Calculated properties

- monoclinic Ba$_{2}$ZnO$_{3}$ (C2/c), point defect $\mathrm{Bi_{Zn}}$, 1-in-4 replacement: r²SCAN net spin moment of the cell 1 μB, largest spin moment on one atom 0.122 μB
- monoclinic ScSbO$_{4}$ (C2/c), point defect $\mathrm{Vac_{Sc}}$[0], simulation box of 24 atoms: r²SCAN net spin moment of the cell 3 μB, largest spin moment on one atom 0.677 μB
- V2O5 (P-1), Ca substituting for V (5-fold site), 1 in 8: r2SCAN+rVV10 net spin moment of the cell 1.002 μB, largest spin moment on one atom 1.060 μB
- Ga6Al15Si2P19 (P1), far pair: r²SCAN (remark: doubtful: the moment doesn't fit the electron count, so bands are partly filled on this k-mesh) net spin moment of the cell 0.501 μB, largest spin moment on one atom 0.070 μB
- tetragonal Sr$_{2}$MnAsO$_{6}$ (I4/m), point defect $\mathrm{Br_{O}}$ (site 1 of 2), 1-in-24 replacement: r²SCAN net spin moment of the cell 17 μB, largest spin moment on one atom 3.695 μB
- trigonal BaInVF$_{6}$ (P3m1), neutral vanadium self-interstitial, simulation box of 27 atoms: r2SCAN+D3(BJ)-ATM net spin moment of the cell 11 μB, largest spin moment on one atom 2.225 μB
- monoclinic Mg$_{2}$SnSiN$_{4}$ (P2$_{1}$), point defect $\mathrm{Vac_{Mg}}$[0] (site 2 of 2), simulation box of 32 atoms: revTPSS net spin moment of the cell 2 μB, largest spin moment on one atom 0.465 μB
- monoclinic NaVO$_{2}$F$_{2}$ (P2$_{1}$), point defect $\mathrm{Ti_{V}}$, 1-in-4 replacement: PBEsol net spin moment of the cell 1 μB, largest spin moment on one atom 0.583 μB
- FeCoSn4 (I422), neutral Sn vacancy, 24-atom cell: PBEsol (remark: doubtful) net spin moment of the cell 6.217 μB
- cubic NaAg$_{3}$S$_{2}$ (Fd$\bar{3}$m), point defect $\mathrm{Ni_{Ag}}$, 1-in-12 replacement: BLYP net spin moment of the cell 1 μB, largest spin moment on one atom 0.728 μB
- cubic NaCaCrH$_{6}$ (F$\bar{4}$3m), point defect $\mathrm{Mn_{Cr}}$, 1-in-4 replacement: PBEsol net spin moment of the cell 11 μB, largest spin moment on one atom 2.097 μB
- NaTaN2 (I-42d), Si substituting for N, 1 in 16: SCAN+rVV10 net spin moment of the cell 1 μB, largest spin moment on one atom 0.206 μB
- trigonal BaSrS$_{2}$O$_{8}$ (P$\bar{3}$m1), point defect $\mathrm{Cl_{O}}$ (1-fold site), 1-in-24 replacement: r²SCAN net spin moment of the cell 1 μB, largest spin moment on one atom 0.249 μB
- tetragonal CdZnSi$_{2}$P$_{4}$ (I$\bar{4}$), point defect $\mathrm{Au_{Cd}}$, 1-in-5 replacement: PBEsol (remark: doubtful) net spin moment of the cell 0.329 μB, largest spin moment on one atom 0.046 μB
- MnI4 (P-1), V substituting for Mn, 1 in 6: LDA (remark: doubtful: the moment doesn't fit the electron count, so bands are partly filled on this k-mesh) net spin moment of the cell 16.25 μB, largest spin moment on one atom 3.206 μB
- trigonal Hg$_{3}$Zn$_{5}$FeSe$_{9}$ (P31m), pair arrangement: intermediate: r2SCAN+rVV10 (remark: doubtful: the moment doesn't fit the electron count, so bands are partly filled on this k-mesh) net spin moment of the cell 8.143 μB, largest spin moment on one atom 3.485 μB
- Mg2AgInS4 (I-42m), Bi substituting for S, 5% Bi: r²SCAN net spin moment of the cell 1 μB, largest spin moment on one atom 0.308 μB
- rhombohedral K$_{2}$SrCr$_{2}$O$_{8}$ (R$\bar{3}$m), point defect $\mathrm{Vac_{K}}$[0], simulation box of 26 atoms: r2SCAN+rVV10 net spin moment of the cell 0.994 μB, largest spin moment on one atom 0.220 μB
- MgSiO$_{3}$ perovskite, point defect $\mathrm{Mo_{Mg}}$, 1-in-8 replacement: mTASK net spin moment of the cell 1.996 μB, largest spin moment on one atom 1.908 μB
- cubic AlN (F$\bar{4}$3m), point defect $\mathrm{Hf_{Al}}$, 6.25% Hf doping: r2SCAN+D3(BJ) (remark: doubtful) net spin moment of the cell 0.219 μB, largest spin moment on one atom 0.013 μB
- BaWO4 (C2/c), Zn substituting for W, 1 in 4: BLYP net spin moment of the cell 4 μB, largest spin moment on one atom 0.861 μB
- triclinic SiO$_{2}$ (P1), point defect $\mathrm{Nb_{Si}}$ (site 2 of 4), 25% Nb doping: TASK net spin moment of the cell 1 μB
- cubic ScVF$_{6}$ (Fm$\bar{3}$m), point defect $\mathrm{Sc_{i}}$[0], simulation box of 32 atoms: r²SCAN net spin moment of the cell 11 μB, largest spin moment on one atom 2.124 μB
- ferroelectric LiTaO$_{3}$, point defect $\mathrm{Al_{Ta}}$, 1-in-8 replacement: LAK net spin moment of the cell 2 μB, largest spin moment on one atom 0.524 μB